Calculated properties

YNbO4 in F-43m | r2SCAN meta-GGA | electron effective mass m* 0.94 mₑ
ZrNi2Ge in P63/mmc | LAK (remark: doubtful: it includes the strain energy of another functional's geometry) | E_form -0.54 eV atom⁻¹
La2AsBi in R-3m | HSE06 hybrid DFT | bulk modulus B_0 60 GPa
half-Heusler ZrPtSn, ε_[001] = -3%, uniaxial | BEEF-vdW | lowest optical phonon frequency at Γ (imaginary shown as negative) 159.3 cm^-1
Pd2In3 in P-3m1, ε_[11-20] = +2%, uniaxial | TASK | mean density of states in a window of roughly ±0.2 eV centred on E_F 0.265 states/eV per atom
KBa2BiO5 in Immm, -2% biaxial strain in the (010) plane | DFT (PBEsol) | mean atomic volume 18.1 Å³/atom
Ta2Ti in I4/mmm | DFT (PBEsol) (remark: without LO-TO splitting) | maximum zone-center phonon frequency (no LO-TO splitting) 207 cm^-1
Sc2CuGa3 in P3m1 | r²SCAN+rVV10 | mean density of states in a window of roughly ±0.2 eV centred on E_F 0.199 states/eV per atom
Li2SrCaAs2 in P-3m1 | DFT (PBEsol) | lowest optical phonon frequency at Γ (imaginary shown as negative) 82.09 cm^-1
SnSiO4 in I-4, at 7.5 GPa | DD-RSH-CAM | theoretical min. direct gap 7.035 eV
Rb2AcLaSe4 in P2/m | DFT (PBEsol) (remark: without LO-TO splitting) | maximum zone-center phonon frequency (no LO-TO splitting) 153 cm^-1
GaB3As3Sb in P3m1 | SCAN | mean atomic volume 16.9 Å³/atom
KIO3 in Pmn21 | HSE06 hybrid DFT | theoretical min. direct gap 3.789 eV [measured: KIO3 (P1): optical gap = 4.02 eV (single crystal, 298 K, optical absorption edge)]
Ti3Pt in Pm-3n, at 1.5 GPa | r2SCAN meta-GGA | lattice parameter a 5.008 Å | theoretical density 8.957 g/cm3 | average nearest-neighbor distance 2.578 Å | smallest first-neighbour distance of titanium 2.504 Å | first-shell Ti bond distance (max.) 3.067 Å | volumetric strain -0.865 % [measured: Ti3Pt (A15, Pm-3n) at ambient pressure: a = 5.031 Å]
Pb2SnSTe2 in P3m1, pressure: 6 GPa | DFT-LDA | mean atomic volume 26.3 Å³/atom
NaGaH4 (sodium gallium hydride) in F-43m | PBEsol+D3(BJ) | ε(0) 11.5
Y3FeNi2 in P4/mmm | MACE-MPA-0 (machine-learned potential) | E_form -0.18 eV atom⁻¹
Sc2RuCo in P4/mmm | r²SCAN+rVV10 | mean density of states in a window of roughly ±0.2 eV centred on E_F 0.433 states/eV per atom | average band velocity magnitude at E_F 5.727 10⁵ m/s
Ti2CN in Pmma | r2SCAN meta-GGA | mean density of states in a window of roughly ±0.2 eV centred on E_F 0.419 states/eV per atom
Ga3Al2BAs6 in P3m1, +0.8% isotropic strain within the (0001) plane | CAM-B3LYP | theoretical min. direct gap 3.252 eV | strain energy 1.616 meV per atom | average in-plane stress (σ_xx + σ_yy)/2 (tensile > 0) 1.492 GPa
RbSnScF6 in P1 | DFT (PBEsol) (remark: doubtful) | lattice parameter a 5.146 Å
SrMgPdSi2 in F222 | DFT (PBEsol) | mean atomic volume 19.3 Å³/atom
B19 VPt in Pmma, +0.8% uniaxial strain along [010] | MEAM (force field) (remark: without LO-TO splitting) | maximum zone-center phonon frequency (no LO-TO splitting) 367 cm^-1
AgPN2 in I-42d, pressure: 16 GPa | r2SCAN meta-GGA (remark: without LO-TO splitting) | maximum zone-center phonon frequency (no LO-TO splitting) 1172 cm^-1